- clean Mo(110) surface, surface Mo atom (bonded to 10 Mo, and to Cl and Sn of the adsorbate; 0.1 Å above the adsorbate-free surface's top heavy atom; one of 3 alike) beside reacted SnCl4 (split into Sn (on Mo) and 4 × Cl (on Mo)), θ = 0.89 nm⁻²: r²SCAN ΔSCF on r²SCAN+rVV10 geometries (remark: its lab check passed, but had no case like this; other products may be lower) core-level Mo 3d5/2 binding energy (from the Fermi level, calibrated to one measured line) 227.82 eV, core-level Mo 3d5/2 binding-energy shift (relative to the substrate's own line) -0.07 eV, initial-state part of the Mo 3d5/2 shift (relative to the substrate's own line) 0.03 eV, final-state (screening) part of the Mo 3d5/2 shift (relative to the substrate's own line) -0.10 eV